Benchmark for A15 Cr3Ru (Pm-3n)

Lattice constant a
- calculated, r2SCAN meta-GGA: 4.585 Å
- calculated, DFT (PBEsol): 4.572 Å
- measured: 4.673 Å (A15)
- measured: 4.683 Å (A15)

Band gap
- calculated, OFR2: 0.00 eV
- calculated, HSEsol: 0.00 eV
- calculated, GAM: 0.00 eV
- calculated, r2SCAN meta-GGA: 0.00 eV
- calculated, SCAN: 0.00 eV
- calculated, PBEsol+SOC: 0.00 eV
- calculated, WC: 0.00 eV
- calculated, r2SCAN-L: 0.00 eV
- calculated, DFT-LDA: 0.00 eV
- calculated, DFT (PBEsol): 0.00 eV
- calculated, HSE06 hybrid DFT: 0.00 eV
- calculated, optB88-vdW: 0.00 eV
- measured: 0 eV (Cr3Si type, a metal, no gap)